Calculated properties

Task: estimate the r2SCAN result for La$_{3}$AcRu (space group #12).
Answer: formation energy per atom -0.23 eV per atom

Task: estimate the r²SCAN+rVV10 result for C$_{12}$H$_{15}$ClN$_{4}$O$_{8}$ (space group #2).
Answer: formation energy per atom -0.23 eV per atom